(100)-oriented CsK₂Au₂ surface (Cmc2₁), 10.3 Å thick film | GGA-PBEsol | D(E) averaged from about 0.2 eV below to about 0.2 eV above EF 0.494 states/eV per atom
Co₂Pt₂Cu₃ (C2/m) | HISS | calculated band-gap energy 0.00 eV